r2SCAN+rVV10 run on orthorhombic (Pca2_1) Hf₀.₅Zr₀.₅O₂(001) ferroelectric capacitor with Ti-terminated TiN(111) electrodes at zero bias, 8 cation planes thick, ordered alloy, rock-salt TiN strained to fit the film, abrupt single-domain model, polarization counted from cubic fluorite, with Al in place of the metal of the electrode's first plane at its top interface, polarized away from the top interface, at the interface that the polarization points away from (remark: not checked against measurements; the film became distorted at an interface) finished: interfacial Hf–Al contact density (Hf in the film, Al in the electrode) = 8.8 per nm², shortest distance from a film hafnium atom to an electrode aluminum atom = 2.98 Å, average Hf(film)–Al(electrode) contact distance = 3.17 Å